Simulation summary

The initial uptake of bis(ethylcyclopentadienyl)ruthenium after the inhibitor trimethoxy(propyl)silane (100 Pa; a full layer wherever it stays) on bare Ru(0001) surface versus an amorphous Si3N4 surface with 4.3 NH2 per nm² and 4.3 NH per nm² (precursor pressure at the surface 10 Pa) was studied in transition-state theory on r2SCAN+rVV10 (no better than guessing on published processes) (remark: this method missed its lab check on sticking probabilities; first steps on ideal surfaces, not a film's selectivity; one patch of a glass that a learned potential made; the slab has a lower form; this approach missed its lab check on selectivity; uptake on Ru(0001) is rough; uptake on Si3N4 is rough), where its log10[uptake rate on Ru(0001) / uptake rate on Si3N4] at 150 °C equals 9.5, its log10[uptake rate on Ru(0001) / uptake rate on Si3N4] at 250 °C equals 7.6 and its log10[uptake rate on Ru(0001) / uptake rate on Si3N4] at 350 °C equals 6.4.